| compound | symmetry | system | functional | remark | theoretical band gap [eV] | experiment |
|---|---|---|---|---|---|---|
| Bi2O2Te | I4/mmm | -0.8% biaxial strain in the (110) plane | LDA (VWN) | - | 0.00 | - |
| Ni2PtSi4 | R-3m, #166 | - | HSEsol | - | 0.00 | - |
| WVGe2Si2 | P4mm, #99 | - | HSE03+SOC | - | 0.00 | - |
| AuSn | Pnma | - | vdW-DF-C09 | doubtful: it relaxed to a cell whose proportions differ from the given one's by over 8% | 0.00 | AuSn (B8_1, P63/mmc): band gap 0 eV (a metal, no gap) |